1. 4H-SiC (space group P63mc), S on C's site next to a vacancy of C, 4H polytype, charge +1, spin 1/2, on the hexagonal site of C and the quasi-cubic site of C, about Cs symmetry, nucleus: Si with 3 C at 1.88 to 1.91 Å, with the most spin, mean of 2 alike: r2SCAN on HSE06 geometries (remark: the isotropic part lacks core polarization) isotropic ²⁹Si hyperfine parameter A<sub>iso</sub> -239 MHz, axial component b of the ²⁹Si hyperfine tensor (A∥ = a + 2b) -28.8 MHz
2. diamond cubic silicon, gallium–manganese defect pair (Ga<sub>Si</sub>–Mn<sub>i</sub>), charge 0, spin 2, about Cs symmetry, nucleus: Si with 4 Si at 2.33 to 2.36 Å, 4.82 Å from the atom with the most spin, mean of 2 alike: HSE06 (remark: the isotropic part lacks core polarization) isotropic ²⁹Si hyperfine parameter A<sub>iso</sub> -4.74 MHz, axial component b of the ²⁹Si hyperfine tensor (A∥ = a + 2b) -0.83 MHz